formula; space group; functional; polycrystalline shear modulus in the Voigt-Reuss-Hill approximation [GPa]; E_Hill [GPa]; elastic stiffness constant C11 [GPa]; elastic stiffness constant C12 [GPa]; elastic stiffness constant C13 [GPa]; elastic stiffness constant C33 [GPa]
Nb3Cr2Mo4; P-3m1; GGA-PBEsol; 95.55; 252.9; 363.0; 166.3; 187.7; 337.5